Calculated properties

## a-In–Ga–Zn–O with cation ratio In:Ga:Zn = 4:1:1, O atom (bonded to 3 In; 1.62 Å from the defect) at an O vacancy holding two H (charge +2; as one H on metal and a hydroxyl; the missing O was bonded to 3 In and 1 Zn; nearest metals Zn at 1.9 Å, In at 2.1 Å, In at 2.2 Å, In at 2.4 Å and In at 3.6 Å)
r²SCAN results
remark: not checked against measurements; a learned potential made the glass; without the cell's charged background, about 0.2 eV higher per unit of positive charge; with the core hole its sign may differ
O 1s BE shift (initial state only) vs. mean O BE of the defect-free film: -0.36 eV
initial-state oxygen 1s core-electron binding energy minus that of the same atom without the defect: 0.42 eV

## Co in the Σ = 5 (210) symmetric tilt boundary of fcc Rh, tilt axis [001], replacing Rh, 1.24 solute atoms per nm²
LDA results
Co impurity moment: 1.52 Bohr magnetons

## isolated Rh adatom on Mo(100)
transition-state theory on PBEsol results
remark: the same calculation in r2SCAN+rVV10 missed its lab check on barriers; a lower route may have been missed; probably depends on the cell's size; the prefactor is assumed, and may be tenfold off
exchange rate per path with a surface atom at 25 °C: 0.00012 s⁻¹
exchange rate per path with a surface atom at 100 °C: 0.23 s⁻¹
exchange rate per path with a surface atom at 250 °C: 1200 s⁻¹
exchange rate per path with a surface atom at 400 °C: 140000 s⁻¹

## reactant-complex minimum on the gas-phase potential energy surface for MoCl<sub>5</sub> + SiF(OH)(OSiH<sub>3</sub>)<sub>2</sub> → Mo(OSiF(OSiH<sub>3</sub>)<sub>2</sub>)Cl<sub>4</sub> + HCl, doublet; second reactant: a molecular model of a silanol beside a fluoride; surface modeled: silica
PBE0-D3(BJ)//ωB97X-D3(BJ) results
remark: not checked against measurements
enthalpy change from the free reactants at 298 K: -63.3 kJ/mol

## gaseous GeH3(NiPr2), name: (diisopropylamino)germane
ωB97X-D3(BJ) results
distance from the Ge centre to the nearest ligand H atom: 1.537 Å
longest center-to-ligand Ge–H distance: 1.549 Å
Ge-N internuclear distance: 1.831 Å
smallest ∠(H–Ge–H): 108 deg
∠(H–Ge–H)_max: 111 deg
smallest H–Ge–N bond angle: 107 deg

## epitaxial Co strained to the in-plane lattice of Ti(0001)
r²SCAN+rVV10 results
remark: this method missed its lab check on wetting; the slab's magnetism may be an artefact
E<sub>b</sub> per atom at 1 ML vs. free atoms (positive = bound): 4.75 eV
energy change per atom on swapping the first monolayer with the substrate's outermost layer: 0.01 eV

## the gas-phase dissociation IrFCl2⁺ → IrFCl⁺ + Cl
ωB97M-V//ωB97X-D3(BJ) results
remark: not checked against measurements; a ground state's spin is unsure
D(0 K): 2.76 eV

## wurtzite-type GaN with calcium substituted on 12.5% and hafnium on 12.5% of the cation sites, fully relaxed Ga<sub>36</sub>Ca<sub>6</sub>Hf<sub>6</sub>N<sub>48</sub> supercell, one special quasi-random structure
HSE06 results
remark: not checked against measurements
longitudinal bulk acoustic wave velocity along the c axis, open circuit: 6.55 km s⁻¹

## second transition state in the aqueous oxidation of the Si-Si bond of SiH(OH)-Si on an edge of a ten-atom cage cut from silicon and capped with H, as on a (100) face (a cluster model of silicon) by peracetic acid, 3 further explicit waters, etchant at 1 mol/L, multistep oxidation; at this point: 2 Si-O bonds form, Si-Si breaks and O-O breaks
B3LYP-D4/C-PCM results
d(Si–Si) for the bond to the leaving group: 2.452 Å
modulus of the imaginary frequency ω<sub>i</sub>: 478 cm^-1
Si···O distance for the bond being formed: 2.870 Å
entering group–reaction centre–leaving group angle: 100 deg

## Ir in place of one Al atom 2.5 Å below the Al/Sc-terminated Al3Sc(111) surface
rev-vdW-DF2 results
vertical position of Ir above the clean surface's outermost atoms: -2.54 Å
off-centre displacement of the iridium atom: 0.08 Å
distance from the iridium atom to its nearest aluminum neighbor: 2.78 Å
distance from the iridium atom to its nearest scandium neighbor: 2.83 Å
Bader charge of the iridium atom: -2.90 e
Δr<sub>max</sub> (host atoms): 0.16 Å

## bixbyite In<sub>2</sub>O<sub>3</sub>, vanadium dopant on an In site, In sublattice position coordinated by 6 O atoms, mean separation 2.19 Å, total spin magnetization 1 μB (charge state +1), 2 μB (charge state 0)
r²SCAN results
remark: one charge would lose its carrier to a band
ΔQ in the one-dimensional configuration coordinate diagram (+1/0): 1.71 amu^½ Å
largest single-atom relaxation between charge states +1 and 0: 0.20 Å

## gas-phase reaction ReO3(OMe) → ReO3 + OMe
a collision-limit estimate on CCSD(T)//PBE0-D3(BJ) results
remark: not checked against measurements
upper-limit estimate of log10(k<sub>∞</sub> / s⁻¹) at T = 200 °C: -25.5
upper-limit estimate of log10(k<sub>∞</sub> / s⁻¹) at T = 300 °C: -17.8
upper-limit estimate of log10(k<sub>∞</sub> / s⁻¹) at T = 400 °C: -12.4